With G0W0 from r²SCAN, we obtain for ordered Mg<sub>0.25</sub>Cd<sub>0.25</sub>Zn<sub>0.5</sub>BeTe<sub>2</sub> [P-4] (start: r²SCAN, carriers: holes) a single-shot GW effective mass of holes in the lightest direction of 0.55 m_e, a G₀W₀ quasiparticle hole mass in the direction of largest mass of 0.56 m_e, an assured m*<sub>DOS</sub>,h (G₀W₀) of 0.87 m_e, a G₀W₀ valence-band complexity factor of 2.0 and an assured N<sub>v</sub>*K* for holes from single-shot GW of 2.0. With r²SCAN, we obtain for the (10-12) surface of Zr<sub>4</sub>SiC<sub>3</sub> [P6<sub>3</sub>/mmc] a surface formation energy of 2.30 J/m2.